When Al4 Au3 Co1 [P-3m1] is calculated with r2SCAN, the volume is 17.1 Å^3/atom.
We ran LDA on As1 Cu1 Pd1 Sb1 Sr1 [P4/nmm] and found that its calculated bandgap energy is 0.00 eV.